cubic GaSb, copper interstitial defect (Cu_i), charge +1 by r2SCAN meta-GGA → nearest-neighbor Cu–Ga distance (3 Ga atoms) 2.59 Å, radial force constant k_r between Cu and each of its 3 nearest Ga neighbours 1.6 eV/Å², nearest-neighbor Cu–Sb distance (3 Sb atoms) 2.64 Å, radial force constant k_r between Cu and each of its 3 nearest Sb neighbours 2.8 eV/Å²